Computed values

harmonic transition-state theory on rev-vdW-DF2 gives the reaction Ni(CO)* → Ni* + CO* on Ni-terminated δ-Ni2Si(100) (axes b < a < c) precovered with 15.3 Si per nm² (1.05 nm² cell) (remark: this method missed its lab check on clean surfaces' barriers; the surface itself rearranges; the barrier may be far too high, as the path may not begin at the reactant's lowest pose) a log10(k_rev/s⁻¹) at 300 °C, per site at unit coverages of 11.6.